Simulation summary

| crystal | space group | functional | result |
|---|---|---|---|
| BaH2I | Amm2, orthorhombic | r²SCAN+rVV10 | conduction-band effective mass along a 0.43 m0; electron m* (∥ b) 0.44 m0 |
| Ba2CrF6 | Cmce, orthorhombic | r²SCAN + SOC | orbital moment of Cr for c-axis magnetisation -0.028 μ_B; Cr orbital moment for magnetization along the b axis -0.015 μ_B |